Formula	Symmetry	Method	Calculated band-gap energy [eV]
Rb(ClO4)Ne	F-43m	HSE06	7.71
SrB2C4	Amm2	HSE06	0.22